amorphous InGaZnO₄ quenched at 3 K/ps, O atom (neighbours Zn at 1.92 Å (which has 4 O), In at 2.06 Å (6 O), In at 2.16 Å (6 O); 2.36 Å from the defect) at interstitial H (charge 0; as H on metal; nearest metals Zn at 1.7 Å, Ga at 2.1 Å, Ga at 2.6 Å, In at 2.9 Å and In at 3.3 Å) / HSE06 on r2SCAN geometries (remark: a learned potential made the glass; the structure isn't a minimum in HSE06; this form is never the stable one in HSE06) / integrated s spin density within the atom's PAW sphere 0.006 electrons / p spin population ρp inside the atom's PAW sphere 0.133 electrons